{"formula": "XeC2O4F2", "sg": "C2/m", "xc": "rVV10", "shortest Xe–X distance (X in the first shell) [Å]": 2.057, "longest center-to-vertex distance in the Xe coordination polyhedron [Å]": 2.057}